Calculated properties

Task: estimate the r²SCAN+rVV10 shifted to the HSE06 gap result for K₂CeI₆ (R3̄, no. 148).
Answer: long-wavelength refractive index 2.07, clamped-ion dielectric permittivity ε(∞) 4.30, 589 nm refractive index 2.46, optical anisotropy Δn in the long-wavelength limit 0.013, 589 nm birefringence 0.029 and direct absorption edge (α = 1 μm⁻¹) 2.23 eV

Task: estimate the r²SCAN result for AgBiZrS4 (Imma).
Answer: EFG tensor eigenvalue Vzz for Zr -3.93 ×10²¹ V/m², η of the EFG at Zr 0.20, unsigned quadrupole coupling constant (QCC) of Zr 16.7 MHz and highest ν_NQR(Zr) 4.98 MHz

Task: estimate the r²SCAN result for TiCuZn₆ (P4/mmm, no. 123) (remark: metallic, and in good metals electrons carry most of the heat).
Answer: bulk-to-shear modulus ratio 2.11, longitudinal elastic wave velocity (vl) 4.91 km/s, transverse elastic wave velocity vt 2.64 km/s, average sound velocity 2.95 km/s, Debye temperature (ΘD) 366 K and glass limit of κ_lat 0.98 W/(m K)

Q: What does r²SCAN give for SrCa₅Ga₆ (Cmmm, no. 65)?
A: The Ca–Ga nearest-neighbor distance is 3.09 Å and the Sr–Ga nearest-neighbor distance is 3.28 Å.

Task: estimate the r²SCAN+U result for Ce₆OsBr₁₀ (P1̄, no. 2).
Answer: size of the spin moment per cerium atom with spin-orbit interaction included 1.09 μ_B and size of the spin moment per osmium atom with spin-orbit interaction included 0.22 μ_B

Q: What does r²SCAN+U give for Be₂CoF₆ (C2/c, no. 15)?
A: The convex hull distance ΔE_hull is 26 meV/atom and the crystal density is 3.14 g cm⁻³.

Q: What does r²SCAN give for ZrNi4Sn (F-43m)?
A: The interband imaginary permittivity ε″ at 3 eV is 17 and the interband imaginary permittivity ε″ at 5 eV is 7.3.

Task: estimate the r²SCAN+rVV10 result for Ta4BTe8 (Pbam).
Answer: density of states at the Fermi level 0.25 per eV per atom

Q: What does r²SCAN give for BaCaPt₂As₂ (P3̄m1, no. 164)?
A: The unscreened free-electron (Drude) plasma energy is 4.72 eV, the minimum unscreened plasma energy over polarizations is 1.76 eV, the lowest-energy plasmon is 3.26 eV, the width of the transparent region above the plasmon frequency is 0.00 eV, the plasmonic FOM (−Re ε/Im ε) at 633 nm is 0.78 and the solar absorptance at zero transmittance is 50 %.

Task: estimate the r²SCAN+rVV10 result for CaScSb (I4/mmm, no. 139).
Answer: elastic constant C11 93.9 GPa, elastic constant C12 33.9 GPa, elastic constant C13 30.2 GPa, elastic constant C33 108 GPa, elastic constant C44 31.5 GPa and elastic constant C66 47.9 GPa

Q: What does r²SCAN+rVV10 give for SnGeSe2 (Pmc21)?
A: The electron effective mass is 0.35 m_e.

Task: estimate the r²SCAN result for FrNa2NbO4 (I-42m).
Answer: 4d-projected electron count per Nb site in the occupied bands 2.8, occupied Nb 4d band centre relative to the VBM -2.39 eV, 2p-projected electron count per O site in the occupied bands 5.0 and occupied O 2p band centre relative to the VBM -1.29 eV

Q: What does r²SCAN+rVV10 give for TlAc4I5 (C2/m)?
A: The D(EF) with spin-orbit interaction is 0.51 per eV per atom.

Q: What does r²SCAN + SOC give for BaGaAs (P3m1, no. 156)?
A: The magnitude of the valence-band spin splitting is 43 meV, the energy separation of the spin-split conduction bands is 0.00 meV and the spin-splitting coefficient αCB is 0.09 eV Å.

Task: estimate the r²SCAN result for BaCoIrAs₂ (I4̄m2, no. 119).
Answer: D(EF) with spin-orbit interaction 0.55 per eV per atom

Task: estimate the r²SCAN+U result for Fr3MoF6 (Fm-3m).
Answer: effective density of states for holes at T = 300 K 5.3e+21 per cm³ and separation of the two highest valence bands in the VBM spin channel 0.00 eV